First-principles data

With r²SCAN+rVV10, we obtain for C2H6BaN8O4 (C2/c, no. 15) an electron effective mass at 2° from the c axis of 2.3 m_0, an electron effective mass at 2° from the normal to the bc plane of 9.9 m_0 and a b-axis electron effective mass of 12 m_0.
With DFT (r2SCAN), we obtain for TlHg3F7 (C2/m, no. 12) a b-axis electron effective mass of 1.3 m_0, an electron effective mass at 2° from the c axis of 2.2 m_0 and an electron effective mass at 2° from the normal to the bc plane of 3.6 m_0.
With DFT (r2SCAN), we obtain for LiLa2PuS5 (Cmc21, no. 36) an electron effective mass along c of 0.48 m_0, an electron effective mass along a of 0.49 m_0 and a b-axis electron effective mass of 1.4 m_0.
With DFT (r2SCAN), we obtain for RbCuO2 (Cmcm) an electron effective mass along c of 0.69 m_0, an electron effective mass along a of 7.8 m_0 and a b-axis electron effective mass of 8.2 m_0.
Calculations on GaAsO4 (C2221, no. 20) with DFT (r2SCAN) yield an electron effective mass along a of 0.46 m_0, a b-axis electron effective mass of 0.47 m_0 and an electron effective mass along c of 0.49 m_0.
Calculations on C11H12Cl3NO3 (P-1, no. 2) with r²SCAN+rVV10 yield an electron effective mass at 16° from the b axis of 1.6 m_0 and an electron effective mass at 20° from the normal to the bc plane of 5.6 m_0.
With r²SCAN+rVV10, we obtain for In2Te3 (Imm2, no. 44) an electron effective mass along a of 0.11 m_0, an electron effective mass along c of 0.13 m_0 and a b-axis electron effective mass of 0.15 m_0. In experiments on In2Te3 (F-43m), the electron mass is 0.7 m_e (300 K). In experiments on In2Te3 (α, cubic, F-43m), the electron mass is 0.7 m_e.
With r²SCAN+rVV10, we obtain for Na5AuCl4 (I4/mmm) an ab-plane effective electron mass of 0.32 m_0.
With DFT (r2SCAN), we obtain for KAlF4 (P4/mmm, no. 123) an ab-plane effective electron mass of 0.55 m_0 and an electron effective mass along c of 0.56 m_0.
Calculations on C16H14IN3O2 (P1, no. 1) with r²SCAN+rVV10 yield an electron effective mass at 10° from [101] of 10 m_0, an electron effective mass at 18° from the normal to the bc plane of 32 m_0 and an electron effective mass at 6° from the b axis of 36 m_0.
Calculations on ZnBrF (P21/c, no. 14) with r²SCAN+rVV10 yield an electron effective mass at 16° from [10−1] of 0.36 m_0, an electron effective mass at 9° from [101] of 0.41 m_0 and a b-axis electron effective mass of 0.49 m_0.
Calculations on pseudo-hollandite TlCr5S8 with DFT (r2SCAN) yield a b-axis electron effective mass of 1.6 m_0, an electron effective mass at 18° from [101] of 2.8 m_0 and an electron effective mass at 21° from [10−1] of 19 m_0.
Calculations on RbRuF5 (C2/c, no. 15) with DFT (r2SCAN) yield an electron effective mass along c of 19 m_0.
Calculations on Zn3(PO4)2·8H2O (C2/m, no. 12) with r²SCAN+rVV10 yield an electron effective mass at 28° from [101] of 0.44 m_0 and a me* perpendicular to that axis of 0.45 m_0.
With r²SCAN+rVV10, we obtain for NaCuInCl6 (C2, no. 5) a b-axis electron effective mass of 5.8 m_0.
Calculations on RbYO2 (R-3m, no. 166) with DFT (r2SCAN) yield an ab-plane effective electron mass of 0.58 m_0 and an electron effective mass along c of 0.65 m_0.
Calculations on C19H11Br2NO (P-1, no. 2) with r²SCAN+rVV10 yield an electron effective mass at 7° from the c axis of 2.1 m_0 and an effective electron mass at 4° to the a direction of 3.1 m_0.
Calculations on BaCa2BiAs (P4mm, no. 99) with r²SCAN+rVV10 yield an ab-plane effective electron mass of 0.24 m_0 and an electron effective mass along c of 0.32 m_0.
Calculations on MnPa2MoO8 (I-4m2, no. 119) with r²SCAN+U yield an ab-plane effective electron mass of 2.4 m_0.
Calculations on LuCmSe3 (Cmcm, no. 63) with r²SCAN+rVV10 yield an electron effective mass along a of 0.35 m_0, an electron effective mass along c of 0.76 m_0 and a b-axis electron effective mass of 0.90 m_0.
With r²SCAN+rVV10, we obtain for KCu2AsBr6 (R-3, no. 148) an ab-plane effective electron mass of 0.65 m_0 and an electron effective mass along c of 18 m_0.
Calculations on Cu3ScTe3 (R-3, no. 148) with DFT (r2SCAN) yield an ab-plane effective electron mass of 1.1 m_0 and an electron effective mass along c of 1.1 m_0.
Calculations on KLuP2S6 (P-1, no. 2) with DFT (r2SCAN) yield an electron effective mass at 17° from [01−1] of 0.85 m_0, an electron effective mass at 5° from [011] of 1.8 m_0 and an electron effective mass at 5° from the normal to the bc plane of 8.1 m_0.
With r²SCAN+U, we obtain for UTi2O6 (C2/m) a b-axis electron effective mass of 2.2 m_0, an electron effective mass at 19° from the normal to the bc plane of 5.1 m_0 and an electron effective mass at 19° from the c axis of 15 m_0.